{"compound": "NpRa6O8", "space_group": "Fm-3m", "method": "DFT-r2SCAN", "volume [Å³/atom]": 23.7}
{"compound": "ZnAg4Sc5", "space_group": "P4/mmm", "method": "DFT-r2SCAN", "volume [Å³/atom]": 19.6}